α-Al2O3 in R-3c, Pd on Al's site, charge -2, spin 1/2, about C1 symmetry, nucleus: O with 3 Al at 1.77 to 1.88 Å and 1 Pd at 2.43 Å, 2.43 Å from the atom with the most spin by r2SCAN on HSE06 geometries (remark: in a test radical the isotropic part was over 25% off the all-electron value) => isotropic ¹⁷O hyperfine coupling a -3.38 MHz, axial ¹⁷O hyperfine coupling b (A∥ = a + 2b) -2.18 MHz
HfO₂ in Pca2₁, #29, Ti-N pair (Ti_{Hf}–N_{O}), charge 0, spin 1/2, on the O site with 3 Hf at a mean 2.10 Å, about C1 symmetry, nucleus: O with 3 Hf at 2.04 to 2.15 Å, 2.86 Å from the atom with the most spin by PBEsol on HSE06 geometries (remark: this charge is never the stable one; the electron may be partly the host's own) => isotropic ¹⁷O hyperfine coupling a -5.92 MHz, axial ¹⁷O hyperfine coupling b (A∥ = a + 2b) -3.55 MHz, quadrupole coupling eQVzz/h of ¹⁷O 1.79 MHz, net spin on the atom (in its Voronoi cell) 0.021 electrons
MgO, vacancy-Al pair (V_{Mg}–Al_{Mg}), charge +1, spin 1, about C2v symmetry, nucleus: O with 5 Mg at 2.14 to 2.23 Å, with the most spin, mean of 2 alike by HSE06 => isotropic ¹⁷O hyperfine coupling a -23.3 MHz, axial ¹⁷O hyperfine coupling b (A∥ = a + 2b) -59.1 MHz, quadrupole coupling eQVzz/h of ¹⁷O -14.9 MHz, field-gradient asymmetry η 0.00, net spin on the atom (in its Voronoi cell) 0.799 electrons, net s spin on the atom (in its PAW sphere) 0.012 electrons
monoclinic O₂Zr in P2₁/c, #14, N-F pair (N_{O}–F_{O}), charge +1, spin 1/2, on the O site with 3 Zr at a mean 2.09 Å and the O site with 3 Zr at a mean 2.09 Å, about C1 symmetry, nucleus: O with 3 Zr at 2.06 to 2.15 Å, 2.87 Å from the atom with the most spin by DD-PBE0 on HSE06 geometries (remark: this charge is never the stable one) => isotropic ¹⁷O hyperfine coupling a -4.17 MHz, axial ¹⁷O hyperfine coupling b (A∥ = a + 2b) -3.60 MHz, net spin on the atom (in its Voronoi cell) 0.021 electrons
tetragonal rutile O₂Sn, Mn replacing Sn (Mn_{Sn}), charge 0, spin 3/2, about D2h symmetry, nucleus: O with 1 Mn at 1.94 Å and 2 Sn at 2.08 to 2.09 Å, 1.94 Å from the atom with the most spin, mean of 4 alike by r2SCAN on HSE06 geometries (remark: in a test radical the isotropic part was over 25% off the all-electron value) => isotropic ¹⁷O hyperfine coupling a -0.76 MHz, axial ¹⁷O hyperfine coupling b (A∥ = a + 2b) 2.85 MHz
OZn, N-Ag pair (N_{O}–Ag_{Zn}), charge -1, spin 1/2, about C3v symmetry, nucleus: O with 4 Zn at 1.98 Å, 5.41 Å from the atom with the most spin by HSE06 => isotropic ¹⁷O hyperfine coupling a -1.75 MHz, axial ¹⁷O hyperfine coupling b (A∥ = a + 2b) -0.21 MHz, quadrupole coupling eQVzz/h of ¹⁷O 0.14 MHz, field-gradient asymmetry η 0.00, net spin on the atom (in its Voronoi cell) 0.002 electrons
hexagonal GeO₂, N-N pair (N_{O}–N_{O}), charge +1, spin 1/2, about C1 symmetry, nucleus: O with 2 Ge at 1.73 to 1.74 Å, 3.84 Å from the atom with the most spin by r2SCAN on HSE06 geometries (remark: in a test radical the isotropic part was over 25% off the all-electron value) => isotropic ¹⁷O hyperfine coupling a -3.63 MHz, axial ¹⁷O hyperfine coupling b (A∥ = a + 2b) -3.32 MHz
HfZrO4 in Pc, Sc on Hf's site next to W on Hf's site, polar orthorhombic phase, Hf and Zr in alternate (001) planes, charge 0, spin 1/2, about C1 symmetry, nucleus: O with 1 W at 1.96 Å, 2 Zr at 2.13 to 2.23 Å and 1 Sc at 2.49 Å, 1.96 Å from the atom with the most spin by r2SCAN on HSE06 geometries (remark: in a test radical the isotropic part was over 25% off the all-electron value) => isotropic ¹⁷O hyperfine coupling a -0.47 MHz, axial ¹⁷O hyperfine coupling b (A∥ = a + 2b) -4.00 MHz
cubic O₃Y₂ in Ia3̄, #206, vacancy-Al pair (V_{O}–Al_{Y}), charge -1, spin 1/2, on the Y site with 6 O at a mean 2.28 Å, about C1 symmetry, nucleus: O with 1 Al at 1.80 Å and 3 Y at 2.30 to 2.39 Å, 4.39 Å from the atom with the most spin by DD-PBE0 on HSE06 geometries => isotropic ¹⁷O hyperfine coupling a -14.8 MHz, axial ¹⁷O hyperfine coupling b (A∥ = a + 2b) -4.01 MHz, net spin on the atom (in its Voronoi cell) 0.025 electrons
zircon-type HfO₄Si, Ti-F pair (Ti_{Hf}–F_{O}), charge 0, spin 1/2, about Cs symmetry, nucleus: O with 1 Si at 1.63 Å, 1 Ti at 2.11 Å and 1 Hf at 2.25 Å, 2.11 Å from the atom with the most spin, mean of 2 alike by PBEsol on HSE06 geometries => isotropic ¹⁷O hyperfine coupling a 4.97 MHz, axial ¹⁷O hyperfine coupling b (A∥ = a + 2b) -0.53 MHz, net spin on the atom (in its Voronoi cell) 0.001 electrons
4H-SiC in P63mc, Ge on Si's site next to O on C's site, 4H polytype, charge +1, spin 1/2, on the hexagonal site of C and the quasi-cubic site of Si, about Cs symmetry, nucleus: O with 3 Si at 1.83 to 1.85 Å, part of the defect, 2.56 Å from the atom with the most spin by PBEsol on HSE06 geometries => isotropic ¹⁷O hyperfine coupling a -190 MHz, axial ¹⁷O hyperfine coupling b (A∥ = a + 2b) -10.7 MHz, quadrupole coupling eQVzz/h of ¹⁷O 5.71 MHz, net spin on the atom (in its Voronoi cell) 0.114 electrons
hexagonal La₂O₃ in P3̄m1, #164, Fe replacing La (Fe_{La}), charge +2, spin 7/2, about Cs symmetry, nucleus: O with 1 Fe at 1.91 Å and 3 La at 2.61 to 2.85 Å, 1.91 Å from the atom with the most spin by DD-PBE0 on HSE06 geometries => isotropic ¹⁷O hyperfine coupling a -12.6 MHz, axial ¹⁷O hyperfine coupling b (A∥ = a + 2b) 2.22 MHz, quadrupole coupling eQVzz/h of ¹⁷O 0.40 MHz, net spin on the atom (in its Voronoi cell) 0.446 electrons